{"compound": "aluminum nitride (AlN)", "space_group": "P63mc, hexagonal", "system": "(10-10) IDB*", "method": "DFT-r2SCAN", "expansion normal to the fault plane [Å]": 0.031}